Calculated properties

Crystal	Space group	System	Functional	Result
Zn$_{5}$SeTe$_{4}$	I$\bar{4}$, tetragonal	-	DFT-PBEsol	volume per atom 27 Å^3/atom
MnMoAs2	Pmn21	spins up-down-up-down	DFT (LDA)	net magnetic moment μ 0.0 μB/atom
Al2Si2O7	P21/c	-	DFT-PBEsol	Debye temperature from elastic wave velocities 754.9 K
C$_{16}$H$_{24}$B$_{2}$P$_{2}$	P$\bar{1}$, triclinic	pressure: 2 GPa	HISS	calculated band gap E$_{g}$ 5.2 eV